r2SCAN gives an In atom (bonded to 4 O and 1 H; to 5 O without the defect; 2.01 Å from the defect) at an O vacancy with one H 3.4 Å away (charge -1; as H on metal; the missing O was bonded to 3 In and 1 Zn; the metals nearest to the vacant site are In at 1.7 Å, In at 2.0 Å, In at 2.4 Å, In at 2.5 Å and Zn at 3.7 Å) in amorphous In-Zn-O with In:Zn = 5:1 (remark: such values missed their lab check, which had only other elements; a learned potential made the glass; the structure isn't a minimum in HSE06; it may ionize in a larger cell; metals trap two of the electrons, and in HSE06 such forms are almost never as stable as charge +1) a quadrupole coupling C_Q of ¹¹⁵In of 134 MHz and a field-gradient asymmetry η of 0.69.
r2SCAN predicts that an In atom (bonded to 6 O; 2.95 Å from the defect) at an O vacancy holding one H (charge +1; as H on metal; the missing O was bonded to 4 In; nearest metals In at 1.9 Å, In at 2.1 Å, In at 2.4 Å, In at 2.6 Å and In at 3.3 Å) in amorphous In-Zn-O with In:Zn = 2:1 (remark: such values missed their lab check, which had only other elements; a learned potential made the glass) has a quadrupole coupling C_Q of ¹¹⁵In of 208 MHz and a field-gradient asymmetry η of 0.17.